clean Si₀.₂₅Ge₀.₇₅(001)(2×1), band of the bend of SiH bonded to two Ge and Si (2 modes per cell) at the reacting site after the step SiH3CH3(g) → SiH2CH3* + H* (at the two atoms of one dimer (bare Si and bare Si)), A_cell = 2.5 nm² by r2SCAN+rVV10 (remark: the product may have lower forms) -> harmonic wavenumber (intensity-weighted mean) 613 cm-1, harmonic wavenumber with D in place of H 457 cm-1
gas-phase ligand exchange Ru(EtCp)(dmpd) + AlCl3 → Ru(dmpd)Cl + Al(EtCp)Cl2, dmpd: 2,4-dimethylpentadienyl by ωB97X-D3(BJ) -> Al-C distance (new bond in the second product) 2.18 Å, Al-C Mayer bond order (new bond in the second product) 2.16, Hirshfeld charge on the Al in the second product 0.45 e
O-site C near the a-Al₂O₃/a-InGaZnO₄ interface, 1.2 Å into the a-InGaZnO₄ from interface 1 by HISS (remark: one site in one model; a metastable level in HSE06; a nearby site is lower; a lower state of another sort isn't counted; includes a wider rearrangement of the stack; an unsure charge correction; the same calculation in HSE06 missed its lab check) -> transition level above valence band of amorphous InGaZnO4 (+5/+4) 1.18 eV
fragmentation of an isolated Fe(CO)₄(PF₃) molecule into Fe(CO)₃(PF₃)⁻ and CO upon electron attachment by ωB97M-V//ωB97X-D3(BJ) (remark: not checked against measurements; the double hybrid and the other functionals disagree) -> thermochemical threshold energy at 0 K -0.82 eV
AlN(0001), with three F for every four top Al atoms, C atom (in C2H5; bonded to 3 H and C, and to Al of the surface) of reacted ZnEt2 (split into C2H5Zn (on F) and C2H5 (on Al)), coverage 1.00 per nm² by PBEsol ΔSCF on r2SCAN+rVV10 geometries (remark: its lab check passed, but had no case like this; the slab has an unscreened polarization field; the slab's own field lowers the top's lines by roughly 0.55 eV against the substrate's; other products may be lower) -> core-level C 1s binding energy (from the vacuum level of the adsorbate-free surface, calibrated to one measured line) 290.84 eV
S_ad on the (100) face of Mo, lowest-energy site at a coverage of 1.3 S/nm² by rev-vdW-DF2 (remark: this method missed its lab check on pure metals) -> adsorption energy (S taken from gaseous H2S minus H2, negative if exothermic) -3.44 eV
amorphous InGaO_x (In/Ga = 1/1), Ga atom (neighbours O at 1.88, 1.93, 1.95, 1.98 and 2.06 Å; nearest metal Ga at 2.93 Å), pristine, quenched model 8 by HSE06 ΔSCF on r2SCAN geometries (remark: not checked against measurements; a learned potential made the glass) -> core-level Ga 2p binding-energy shift (relative to its element's mean in the defect-free film) -0.41 eV
bilayer of α-In2Se3-type Al2Se3 (fourfold side down) with its upper layer shifted 5/12 of the cell's long diagonal from AbBcA AbBcA stacking, sites lettered from the bottom, anions in capitals, AbBcA BcCaB is at 1/3 by r2SCAN+rVV10 (remark: not checked against measurements; rough, as the gap is nearly or fully closed) -> energy relative to AbBcA BcCaB stacking 8.11 meV per unit cell, interlayer spacing between the facing atomic planes 3.388 Å, electrostatic potential step (vacuum above minus below) -3814.4 mV
substrate-free Hf₀.₅Zr₀.₅O₂ film 8 cation layers thick, cut parallel to the (110) plane of the monoclinic P21/c crystal, 3 HF adsorbed on each side of the slab per 38 Å² cell, alternating Hf and Zr cation planes by r2SCAN+rVV10 (remark: not checked against measurements; sensitive to the arrangement of H) -> magnitude of the difference between its faces' vacuum levels 0.12 eV, change in ionisation energy from the bare film (from the bulk band edge, mean of both faces) 1.89 eV
4H-carborundum, Cᵢ-P(Si) complex, lowest-energy configuration for each charge state by HSE06 (remark: the spin is unsure; it may have changed its form; not checked against measurements) -> change in formation energy at -2% biaxial strain in the (001) plane (charge +1, Fermi level at the valence band top) 421 meV
bare m-ZrO₂(1̄11) surface, N atom (bonded to 2 C and Si) of intact adsorbed SiH3(NiPr2), surface concentration Γ = 0.75 nm⁻² by PBEsol ΔSCF on r2SCAN+rVV10 geometries (remark: its lab check passed, but had no case like this) -> core-level N 1s binding energy (from the vacuum level of the adsorbate-free surface, calibrated to one measured line) 403.09 eV
bulk diffusion of W in Ir by r²SCAN (remark: this method missed its lab check) -> activation energy including any defect formation 4.87 eV
dissociation of adsorbed CH₃O into adsorbed CH₃ and O on the Hf/N-terminated HfN(100) surface by RPBE//rev-vdW-DF2 (remark: not checked against measurements) -> reaction energy (each species adsorbed separately) -0.71 eV
gaseous NbCl5(NHMe2)⁺, doublet, in loosely held pieces, cation of: pentachloro(dimethylamine)niobium by ωB97X-D3(BJ) -> Hirshfeld charge on the Nb atom 0.76 e, least positive Hirshfeld charge on one Cl atom -0.22 e, most positive Hirshfeld charge on one Cl atom -0.05 e, Hirshfeld spin population on the Nb atom 0.00, Hirshfeld spin population on each Cl atom 0.00
hexagonal La2O3 in P-3m1, Si on La's site, charge +1, nearly C3v symmetry, local vibrational mode: the 2nd highest of 3, mostly of atoms other than the defect's Si by r²SCAN (remark: its lab check passed, but had no case like this) -> isotope shift of the harmonic wavenumber (³⁰Si in place of ²⁸Si at the defect's Si) -1.2 cm-1
polar Pca2_1 Hf₀.₅Zr₀.₅O₂(111) slab between the (0001) faces of two ruthenium electrodes shorted together, 6 cation layers thick, ordered cation sublattice, hcp Ru matched to the film's in-plane cell, single-domain model with abrupt interfaces, polarization taken relative to cubic fluorite, Pt-substituted first electrode plane at the top interface, polarization pointing away from that interface by r2SCAN+rVV10 (remark: the same calculation in HSE06 missed its lab check) -> electron barrier (interface that the polarization points away from) 2.33 eV, electron barrier (interface that the polarization points toward) 2.07 eV, hole barrier (interface that the polarization points away from) 2.25 eV, hole barrier (interface that the polarization points toward) 2.52 eV
CH₂CHCHC adsorbate on Rh(100) by r2SCAN+rVV10//rev-vdW-DF2 (remark: the same calculation in rev-vdW-DF2 missed its lab check) -> formation energy (against CH4(g) and H2(g)) 3.27 eV
O vacancy near the interface of SiO₂ on Si₀.₇₅Ge₀.₂₅(001) at the in-plane lattice constant of Si, 0.9 Å into the Si0.75Ge0.25 from interface 1, total charge 0, reaction: Si-Si + HCl → Si-Cl + H-Si by HSE06 + transition-state theory with a kT/h prefactor (remark: one path at one site in one model; more than one step, with one saddle converged; not checked against measurements) -> log10 of the zero-point-corrected forward rate per second (at 125 °C) 5.8, log10 of the zero-point-corrected forward rate per second (at 400 °C) 8.9, log10 of the zero-point-corrected reverse rate per second (at 125 °C) -8.4, log10 of the zero-point-corrected reverse rate per second (at 400 °C) 0.5
fluorinated monoclinic HfO2(-111), with 18.3 F per nm², ligand transfer F* + SiHCl(CH3)2 → H* + SiFCl(CH3)2, which hands H to a top Hf atom (originally bonded to 5 F and 3 O), 1.31 nm² cell by RPBE//r2SCAN+rVV10 (remark: r2SCAN+rVV10 missed its lab check on barriers; the starting site has a lower form; the surface is metastable, as it has a lower form) -> activation barrier (from the adsorbed state) 1.01 eV, transition-state energy (relative to the separated reactants) 1.46 eV, reverse barrier (from the adsorbed products) 0.28 eV
homogeneous gas reaction in which MoBr₄ and SiH(CH₃)₃ swap ligands to yield MoHBr₃ and SiBr(CH₃)₃ by ωB97M-V//ωB97X-D3(BJ) (remark: not checked against measurements) -> reaction enthalpy at 298 K -2.3 kJ/mol, Gibbs energy of reaction at 100 °C and 1 bar -9.5 kJ/mol, Gibbs energy of reaction at 200 °C and 1 bar -12.3 kJ/mol, Gibbs energy of reaction at 300 °C and 1 bar -15.3 kJ/mol, Gibbs energy of reaction at 400 °C and 1 bar -18.4 kJ/mol
zincite (zinc monoxide), S(O)-Cu(Zn) complex, charge 0, spin 1/2, about Cs symmetry, nucleus: S with 1 Cu at 2.22 Å and 3 Zn at 2.25 to 2.26 Å, part of the defect, 2.22 Å from the atom with the most spin by HSE06 (remark: the isotropic part lacks core polarization) -> isotropic ³³S hyperfine coupling a 35.8 MHz, axial ³³S hyperfine coupling b (A∥ = a + 2b) 12.3 MHz
vacuum-separated ZrO₂ (101) slab containing 6 cation planes and constructed from the tetragonal structure (space group P42/nmc), indexed using lattice parameters 3.6, 3.6 and 5.2 Å, nothing adsorbed, 1 Ba-for-Zr substitution(s) with 1 O vacancy per 45 Å² cell, dopants at the film center by one-shot HSE06 on r2SCAN+rVV10 orbitals and geometries (remark: not checked against measurements; includes the doped film's leaving its phase; the k-mesh can miss a band edge) -> ionisation energy (face with the higher vacuum level) 7.94 eV, ionisation energy (face with the lower vacuum level) 7.49 eV, electron affinity (face with the higher vacuum level) 2.65 eV, electron affinity (face with the lower vacuum level) 2.20 eV, calculated band gap (counting any surface states) 5.29 eV
amorphous InGaO_x (In/Ga = 1/2), Ga atom (neighbours O at 1.81, 1.84, 1.86 and 1.90 Å; nearest metal In at 2.93 Å; 1.99 Å from the defect) at an O vacancy (charge +2; the missing O was bonded to 1 In and 2 Ga; nearest metals Ga at 1.7 Å, Ga at 2.0 Å, In at 2.5 Å, Ga at 3.0 Å and Ga at 3.0 Å) by LAK ΔSCF on r2SCAN geometries (remark: not checked against measurements; a learned potential made the glass; without the cell's charged background, about 0.2 eV higher per unit of positive charge) -> core-level Ga 2p binding-energy shift (relative to its element's mean in the defect-free film) 0.14 eV
diamond cubic elemental silicon, Br(Si) defect, q = +2, 1 unpaired spin, defect density 1e20 cm⁻³, without phonon-carrier scattering by r2SCAN + T-matrix and Boltzmann transport (remark: this method missed its lab check on dopants that give free carriers; leaves out scattering by the defect's spin or reorientation; rough, as an atom is too loosely held to be harmonic) -> mean phonon-defect scattering rate from the force-constant change alone (1 THz) 0.81 ns⁻¹, mean phonon-defect scattering rate from the force-constant change alone (1.5 THz) 5.5 ns⁻¹, mean phonon-defect scattering rate from the force-constant change alone (2 THz) 37 ns⁻¹, mean phonon-defect scattering rate from the force-constant change alone (3 THz) 83 ns⁻¹, mean phonon-defect scattering rate from the force-constant change alone (4 THz) 160 ns⁻¹, mean phonon-defect scattering rate from the force-constant change alone (6 THz) 89 ns⁻¹
interstitial H near the interface of orthorhombic Hf0.5Zr0.5O2(100) on amorphous Al2O3, 0.1 Å into the amorphous Al2O3 from interface 1, bonded to 1 O at charge +1, bonded to 2 Al at charge -1, Fermi level at the VBM of orthorhombic Hf0.5Zr0.5O2, against H2 molecules by HSE06 (remark: one site in one model; its depth differs with its charge; not checked against measurements) -> formation energy (charge -1) 4.98 eV
amorphous 2:1:3 indium-gallium-zinc oxide, Zn atom (bonded to 4 O; to 5 O without the defect; 2.53 Å from the defect) at an O vacancy holding one H (charge -1; as H on metal; the missing O was bonded to 2 In, 1 Ga and 1 Zn; nearest metals In at 2.0 Å, In at 2.2 Å, Zn at 2.5 Å, Ga at 3.0 Å and Zn at 3.1 Å) by r²SCAN (remark: not checked against measurements; a learned potential made the glass; metals trap two of the electrons, and in HSE06 such forms are almost never as stable as charge +1; without the cell's charged background, about 0.2 eV higher per unit of positive charge; with the core hole its sign may differ) -> initial-state Zn 1s binding-energy shift (relative to its element's mean in the defect-free film) 0.34 eV, initial-state Zn 1s binding-energy shift (relative to the same atom without the defect) 0.20 eV
interfacial carbon interstitial in coincidence-matched CoSi₂(111)/Ru(0001) with the CoSi₂ slab terminated by Si, solute coverage 1 atom per 0.86 nm², 7:13 coincidence cell, 5.2° rotation, Ru strained 2% and 2% by r²SCAN (remark: not checked against measurements; an idealized interface, with no sites tried inside the Ru; it's nearly two separate defects in one place; it has slipped into the other material's first layer) -> segregation energy from its most stable form, which pushes one Co off its site into an interstice, in bulk CoSi2 (negative if bound) (most stable site) -1.97 eV
diamond (carbon), S(C)-B(C) complex, charge 0, spin 1/2, about Cs symmetry, nucleus: C with 4 C at 1.53 to 1.56 Å, 2.47 Å from the atom with the most spin, mean of 2 alike by r2SCAN on HSE06 geometries (remark: in a test radical the isotropic part was over 25% off the all-electron value) -> isotropic ¹³C hyperfine coupling a 45.5 MHz, axial ¹³C hyperfine coupling b (A∥ = a + 2b) 0.83 MHz
aq. reaction producing SiH₃(OH) + Zr(OH)₂(OSiH₃)₂ from H₂O + Zr(OH)(OSiH₃)₃, un-ionized molecules at 1 M in pure water, without explicit solvation by LC-ωPBE-D3(BJ)/SMD//B3LYP-D4 (remark: checked against only a few measurements) -> Gibbs energy of reaction at 25 °C 20.7 kJ/mol
anatase TiO₂ supercell of 16 formula units with 1 Bi substituting for Ti and 1 F for O, zero-stress geometry in Pm, lowest-energy atomic arrangement found, directions of the perfect anatase cell, taking a ≤ b by PBEsol (remark: not checked against measurements; functionals give different space groups; includes local shifts around the defects) -> mean polar displacement of Ti along a 0.011 Å, mean polar displacement of Ti along b 0.000 Å, mean polar displacement of Ti along c 0.006 Å
O interstitial in amorphous In-Ga-O (In:Ga = 1:5), site where the 0 charge state forms a peroxide anion, each O coordinated to two Ga, at 2.00 and 2.09 Å for one O and 1.87 and 1.99 Å for the other by HSE06 (relaxed in HSE06) (remark: a learned potential made the glass; not checked against measurements, and a related check on crystals missed; one site in one model) -> transition level below conduction band (-1/-2) 1.94 eV, transition level above valence band (-1/-2) 1.29 eV
amorphous 1:1:4 indium-gallium-zinc oxide, O atom (bonded to 1 In, 1 Ga and 1 Zn; 3.15 Å from the defect) at an O vacancy (charge +2; the missing O was bonded to 2 In and 2 Zn; nearest metals Zn at 2.2 Å, Zn at 2.2 Å, Ga at 2.7 Å, In at 2.8 Å and In at 2.9 Å) by r²SCAN (remark: such values missed their lab check; a learned potential made the glass) -> quadrupole coupling C_Q of ¹⁷O 3.40 MHz, field-gradient asymmetry η 0.28